{"compound": "orthorhombic magnesium silicon nitride", "system": "+0.8% biaxial strain in the (001) plane", "method": "PET-OMAD-S (machine-learned potential)", "elastic strain energy [meV per atom]": 1.622, "mean biaxial stress (tension positive) [GPa]": 2.994}
{"compound": "orthorhombic Zn6SeSTe4", "space_group": "No. 23", "system": "-2.4% biaxial strain in the (010) plane", "method": "r²SCAN", "elastic strain energy [meV per atom]": 10.14, "mean biaxial stress (tension positive) [GPa]": -2.956}
{"compound": "rhombohedral ordered Mg0.4Cd0.6Se0.6Te0.4", "space_group": "No. 160", "system": "-2.4% uniaxial strain along [0001]", "method": "r²SCAN", "elastic strain energy [meV per atom]": 3.061, "uniaxial tensile stress (negative in compression) [GPa]": -1.320}
{"compound": "tetragonal tungstic oxide", "space_group": "No. 113", "system": "+1.5% biaxial strain in the (001) plane", "method": "MACE-MPA-0 (machine-learned potential)", "remark": "doubtful", "elastic strain energy [meV per atom]": 4.110, "mean biaxial stress (tension positive) [GPa]": 3.362}
{"compound": "rock-salt tantalum monocarbide", "system": "+4.5% uniaxial strain along [110], other dimensions held", "method": "PET-OMAD-S (machine-learned potential)", "elastic strain energy [meV per atom]": 31.98, "uniaxial tensile stress (negative in compression) [GPa]": 20.34}
{"compound": "Sn4Se3Te", "space_group": "R-3m", "system": "+1.5% biaxial strain in the (0001) plane", "method": "GAM", "elastic strain energy [meV per atom]": 2.797, "mean biaxial stress (tension positive) [GPa]": 0.952}
{"compound": "orthorhombic Cs2P2SO5", "space_group": "No. 44", "system": "+2% biaxial strain in the (001) plane", "method": "GGA-PBEsol", "elastic strain energy [meV per atom]": 1.758, "mean biaxial stress (tension positive) [GPa]": 0.587}
{"compound": "tetragonal In2AlAsSb2", "space_group": "No. 119", "system": "+3% biaxial strain in the (001) plane", "method": "r²SCAN", "elastic strain energy [meV per atom]": 12.40, "mean biaxial stress (tension positive) [GPa]": 2.069}
{"compound": "triclinic In5GaAs3PSb2", "space_group": "No. 1", "system": "+1.2% biaxial strain in the (010) plane", "method": "r²SCAN", "elastic strain energy [meV per atom]": 1.865, "mean biaxial stress (tension positive) [GPa]": 0.848}
{"compound": "Zn3Cd2In2S8", "space_group": "F222", "system": "-3.6% biaxial strain in the (001) plane", "method": "r²SCAN+SOC", "elastic strain energy [meV per atom]": 14.08, "mean biaxial stress (tension positive) [GPa]": -2.831}
{"compound": "2H-barium nickel trioxide", "system": "+3% biaxial strain in the (0001) plane, other dimensions held", "method": "rev-vdW-DF2", "elastic strain energy [meV per atom]": 15.03, "mean biaxial stress (tension positive) [GPa]": 5.688}
{"compound": "orthorhombic LiGaSeS", "space_group": "No. 24", "system": "-0.75% biaxial strain in the (001) plane", "method": "GGA-PBEsol", "elastic strain energy [meV per atom]": 0.307, "mean biaxial stress (tension positive) [GPa]": -0.312}
{"compound": "L12 Au3Cu", "system": "+2% biaxial strain in the (110) plane", "method": "r²SCAN", "elastic strain energy [meV per atom]": 6.015, "mean biaxial stress (tension positive) [GPa]": 3.386}
{"compound": "Cu2ZnGeTe3S", "space_group": "Cm", "system": "+3.6% uniaxial strain along [010], other dimensions held", "method": "r²SCAN", "elastic strain energy [meV per atom]": 10.05, "uniaxial tensile stress (negative in compression) [GPa]": 3.445}
{"compound": "trigonal Mg2PbS3", "space_group": "No. 164", "system": "+2% biaxial strain in the (0001) plane, other dimensions held", "method": "PBEsol+D3(BJ)", "elastic strain energy [meV per atom]": 7.563, "mean biaxial stress (tension positive) [GPa]": 3.117}
{"compound": "zinc-blende indium(III) antimonide", "system": "+2% biaxial strain in the (001) plane", "method": "PET-OMAD-S+D3(BJ) (machine-learned potential)", "elastic strain energy [meV per atom]": 4.221, "mean biaxial stress (tension positive) [GPa]": 1.071}